{"compound": "Mg-Mo-Zn compound MgMoZn8", "space_group": "P-3m1", "method": "a learned potential, Reuss's bound at 300 K, on a structure that the potential relaxed and DFT didn't", "K_R (300 K, MLIP) [GPa]": 87.5}
{"compound": "Ti3O2S4", "space_group": "C2/m", "method": "r2SCAN", "electronic dielectric constant": 10.08, "lowest optical phonon frequency [1/cm]": 17, "highest phonon frequency at Γ with the non-analytical term correction [1/cm]": 872, "largest principal Born effective charge of Ti [e]": 10.43, "maximum principal refractive index n_max": 3.67}
{"compound": "NaCl-type GdN", "method": "r2SCAN", "net magnetic moment μ [μB per atom]": 3.5, "expt.": "saturation moment per atom = 3.3 μB (0 K)"}
{"compound": "Lu2Se2ClF", "space_group": "P21/m", "method": "r²SCAN+D4", "ΔE_f [eV atom⁻¹]": -2.7}
{"compound": "Lu2Si2O7", "space_group": "C2/m", "method": "HSE06", "ΔE_f [eV atom⁻¹]": -3.3}
{"compound": "Li-Ni-Zn compound Li4Ni3Zn3", "space_group": "R-3m", "method": "r2SCAN", "computed E_gap [eV]": 0.0}
{"compound": "NaBeP", "space_group": "P63/mmc", "method": "r²SCAN+rVV10", "remark": "without LO-TO splitting", "top zone-centre optical mode [1/cm]": 657}
{"compound": "calcium mercury germanide Ca3HgGe", "space_group": "P4/nmm", "method": "r2SCAN", "net magnetic moment μ [μB per atom]": 0.1}
{"compound": "cesium yttrium zinc selenide CsYZnSe3", "space_group": "Cmcm", "method": "a calculation of effective masses (r²SCAN on HSE06's structure, without spin-orbit coupling)", "averaged hole mass from the r2SCAN meta-GGA [m0]": 0.75, "m*_DOS,e [m0]": 0.84, "minimum directional electron effective mass [m0]": 0.30, "maximum directional electron effective mass [m0]": 2.38, "energy of the next band above the CBM at the same k-point, relative to the CBM [eV]": 0.44, "hole density-of-states effective mass [m0]": 1.33}
{"compound": "cesium calcium chloride Cs2CaCl4", "space_group": "I4/mmm", "method": "r²SCAN+rVV10", "static dielectric constant κ": 7}
{"compound": "yttrium aluminum germanide YAlGe", "space_group": "Cmcm", "method": "PBEsol, quasi-harmonic to first order", "mean linear thermal expansivity at 300 K calculated with the PBEsol functional [ppm/K]": 12.5, "DFT-PBEsol average linear TEC in the range 300–1000 K [ppm/K]": 13.1, "PBEsol Grüneisen parameter γ at 300 K": 1.64}
{"compound": "MoO3-II", "space_group": "P21/m", "method": "r²SCAN+rVV10", "static dielectric constant κ": 16, "expt.": "MoO3 (Pnma): static permittivity = 18 (298 K, at 1-40 kHz)"}
{"compound": "2H-MoS2", "space_group": "P63/mmc", "method": "r²SCAN+D4", "m*_DOS,e [m0]": 3.44, "minimum CB to CB+1 separation ΔE_min around the CBM [eV]": 0.00, "minimum directional electron effective mass [m0]": 0.58, "maximum directional electron effective mass [m0]": 1.19, "energy of the next band above the CBM at the same k-point, relative to the CBM [eV]": 0.70, "hole density-of-states effective mass [m0]": 0.77, "expt.": "MoS2 (P63/mmc): electron mass = 0.85 m_e (approximate, electron-doped surface layer, density of order 1e13 cm-2, ARPES)"}
{"compound": "LaI2Br", "space_group": "Cmcm", "method": "r²SCAN+rVV10", "net magnetic moment μ [μB per atom]": 0.0}
{"compound": "NaCaScF6", "space_group": "P3", "method": "r2SCAN", "ρ_calc [g/cm3]": 3.67, "cohesive energy E_c [eV atom⁻¹]": 5.34}
{"compound": "MnCu2P2", "space_group": "P-4m2", "method": "PBE", "maximum magnetic moment on an individual atom [μB]": 1.79, "magnetization [T]": 0.00, "absolute DOS spin polarization at E_F [%]": 0.0, "FM stabilisation energy against the most favourable competing order [meV per magnetic atom]": -20}